Calculated properties

Formula	Symmetry	System	Theory	Remark	Result
rubidium palladium hydride (Rb₂PdH₂)	I4/mmm	(100) face, t_film = 10.6 Å	r2SCAN meta-GGA	-	E_surf 0.54 J/m²
MgFe3C	R-3m	O substituting for C, 1 in 7	GGA-PBEsol	-	a-axis length 5.342 Å; lattice parameter c 6.536 Å; avg. dopant–NN distance (6 neighbors) 1.899 Å; ΔV_atom/V_atom 0.395 %
Ir2Sn3	C2/c	(010) surface, 12.0 Å film	DFT-LDA	doubtful: it includes the strain energy of another functional's geometry	E_surf 1.35 J/m²
yttrium tungsten nitride (YWN₃)	Cmcm	(001) face, t_film = 6.0 Å	GGA-PBEsol	-	calculated bandgap energy 2.10 eV
Mn-Ni compound MnNi₅	P-62m	-	optB88-vdW	-	total magnetic moment per atom 1.01 μB per atom
rubidium platinum hydride (Rb₂PtH₆)	Fm-3m	(110) face, t_film = 11.9 Å	rVV10	-	E_vac − E_VBM 5.63 eV
scandium selenide (ScSe)	P-6m2	(11-20) face, t_film = 16.3 Å	r2SCAN+rVV10	-	E_vac − EF 3.34 eV
Sr-Sn-Bi compound Sr₄Sn₂Bi₅	P2/m	(100) face, t_film = 16.0 Å	r2SCAN meta-GGA	-	E_surf 0.53 J/m²